film of cubic Mg3NF3(100) on hexagonal MoTe2(0001) / r2SCAN+rVV10 / work of separation 0.41 J/m2 / smallest cross-interface atomic separation 3.25 Å / interfacial dipole energy -0.22 eV
film of cubic GaSb(110) on cubic SrZrO3(110) / r2SCAN+rVV10 / work of separation 1.29 J/m2 / smallest cross-interface atomic separation 1.92 Å / interfacial dipole energy 1.32 eV
film of cubic YSb(100) on hexagonal NdGa2(10-12) / r2SCAN+rVV10 / work of separation 1.35 J/m2 / smallest cross-interface atomic separation 2.82 Å / Φ(film) − Φ(substrate) -0.21 eV
film of hexagonal Mg(0001) on hexagonal La(0001) / r2SCAN+rVV10 / work of separation 1.52 J/m2 / smallest cross-interface atomic separation 3.18 Å / Φ(film) − Φ(substrate) 0.48 eV
film of CsCl-type VTc(100) on cubic Mo3Si(100) / r2SCAN+rVV10 / work of separation 4.98 J/m2 / smallest cross-interface atomic separation 2.36 Å / Φ(film) − Φ(substrate) -0.07 eV
film of cubic YIr2(111) on InSe(0001) [P63/mmc] / r2SCAN+rVV10 (remark: this method failed a lab check: work of separation) / work of separation 1.66 J/m2
film of CsCl-type HoRh(110) on cubic MgAg(110) / r2SCAN+rVV10 / work of separation 2.58 J/m2 / smallest cross-interface atomic separation 2.85 Å / Φ(film) − Φ(substrate) -0.38 eV
film of cubic PbS(110) on tetragonal Bi2O2Se(103) / r2SCAN+rVV10 / work of separation 0.68 J/m2 / smallest cross-interface atomic separation 2.34 Å / interfacial dipole energy -0.13 eV
film of hexagonal Nd(0001) on rhombohedral RbTmO2(0001) / r2SCAN+rVV10 (remark: this method failed a lab check: work of separation) / work of separation 0.22 J/m2
film of tetragonal MoSi2(001) on cubic Ir(111) / r2SCAN+rVV10 / work of separation 4.85 J/m2 / smallest cross-interface atomic separation 2.30 Å / Φ(film) − Φ(substrate) -1.02 eV
RuAl(110) bonded to Mo-terminated MoB2(0001) / r2SCAN+rVV10 / work of separation 4.82 J/m2 / work of adhesion (capped at twice the metal surface energy) 4.82 J/m2 / contact angle θ 38 deg / interfacial separation 2.27 Å
film of rhombohedral Ba3As2O8(01-12) on tetragonal ZnF2(100) / r2SCAN+rVV10 / work of separation 1.08 J/m2 / smallest cross-interface atomic separation 1.91 Å / interfacial dipole energy -1.56 eV
Ti(0001) bonded to MgO(001) / r2SCAN+rVV10 (remark: this method failed a lab check: a work of adhesion's change between two substrates) / work of separation 1.31 J/m2 / work of adhesion (capped at twice the metal surface energy) 1.31 J/m2 / contact angle θ 117 deg
TiAl(101) bonded to TiO2-terminated SrTiO3(001) / r2SCAN+rVV10 (remark: this method failed a lab check: a work of adhesion's change between two substrates) / work of separation 2.05 J/m2 / work of adhesion (capped at twice the metal surface energy) 2.05 J/m2 / contact angle θ 90 deg
R3m GeTe(11-20) on R-3m RbErO2(10-14) / r2SCAN+rVV10 / work of separation 0.57 J/m2 / smallest cross-interface atomic separation 1.80 Å / interfacial dipole energy 2.29 eV
Fe(110) bonded to HfN(001) / r2SCAN+rVV10 / work of separation 3.35 J/m2 / work of adhesion (capped at twice the metal surface energy) 3.35 J/m2 / contact angle θ 80 deg / interfacial separation 2.26 Å
film of cubic BaMoO3(100) on monoclinic Gd3BiO3(100) / r2SCAN+rVV10 (remark: this method failed a lab check: work of separation) / work of separation 1.52 J/m2
film of tetragonal TaO2(110) on FeB-type TiB(001) / r2SCAN+rVV10 / work of separation 3.14 J/m2 / smallest cross-interface atomic separation 1.61 Å / Φ(film) − Φ(substrate) 1.06 eV
film of face-centered cubic Pb(100) on tetragonal Cu2ZnGeSe4(001) / r2SCAN+rVV10 (remark: this method failed a lab check: work of separation) / work of separation 0.58 J/m2
film of NaCl-type LaBi(100) on orthorhombic perovskite NaMgF3(101) / r2SCAN+rVV10 (remark: this method failed a lab check: work of separation) / work of separation 0.50 J/m2
film of hexagonal Tm(0001) on orthorhombic Rb2PtS2(011) / r2SCAN+rVV10 (remark: this method failed a lab check: work of separation) / work of separation 1.01 J/m2
Pbam PbZrO3(011) on Pbcn MgTe2O5(010) / r2SCAN+rVV10 / work of separation 1.33 J/m2 / smallest cross-interface atomic separation 1.96 Å / interfacial dipole energy -0.25 eV
P6/mmm VB2(10-11) on P-3m1 SrMg2N2(0001) / r2SCAN+rVV10 (remark: this method failed a lab check: work of separation) / work of separation 1.08 J/m2
film of monoclinic Cu6Sn5(001) on tetragonal CoPt(100) / r2SCAN+rVV10 / work of separation 3.50 J/m2 / smallest cross-interface atomic separation 2.51 Å / Φ(film) − Φ(substrate) -0.23 eV